[PBEsol+D3] (001)-oriented pyrite-type GeO2 surface, thickness t = 9.5 Å: valence band maximum below the vacuum level = 7.57 eV
[DFT-PBE] (0001)-oriented alpha-quartz O2Si surface [P3_221], thickness t = 9.1 Å: valence band maximum below the vacuum level = 8.34 eV [experiment: O2Si (amorphous): ionisation energy 9.4 eV]